Calculated properties

| crystal | space group | case | functional | result |
|---|---|---|---|---|
| Cu2InAlSe4 | I-4 | +1.5% biaxial strain in the (001) plane | r2SCAN meta-GGA | strain energy 2.281 meV per atom; mean biaxial stress (tension positive) 1.040 GPa |
| HfSiO4 | I41/amd | +3% biaxial strain in the (001) plane | r2SCAN+D3(BJ) | strain energy 23.41 meV per atom; mean biaxial stress (tension positive) 10.89 GPa |
| monoclinic ZnN6 | P21/c, monoclinic | +0.75% uniaxial strain along [010] | r2SCAN+D3(BJ)-ATM | strain energy 0.043 meV per atom; uniaxial stress σ (positive in tension) 0.140 GPa |
| tetragonal MgS | P42/mnm, tetragonal | +2% biaxial strain in the (110) plane | DFT (PBEsol) | strain energy 5.240 meV per atom; mean biaxial stress (tension positive) 1.776 GPa |